First-principles data

ordered W<sub>0.5</sub>Mo<sub>0.5</sub>N in P3m1 (at 6 GPa) was studied in DFT (r2SCAN), where its density of electronic states g(E) within roughly 0.2 eV on either side of the Fermi level equals 0.305 states/eV per atom. S1 Se1 Sn1 in R3m (cell parameters taken from WSSe) was studied in DFT (PBE), where its density of electronic states g(E) within roughly 0.2 eV on either side of the Fermi level equals 0.575 states/eV per atom and its average Fermi velocity equals 7.370 10⁵ m/s. S1 Sn1 Te1 in P-6m2 was studied in DFT (LDA), where its density of electronic states g(E) within roughly 0.2 eV on either side of the Fermi level equals 0.442 states/eV per atom. Within DFT (r2SCAN), PtCuAl2 in P4/mmm is found to have a density of electronic states g(E) within roughly 0.2 eV on either side of the Fermi level of 0.246 states/eV per atom and an average Fermi velocity of 8.720 10⁵ m/s.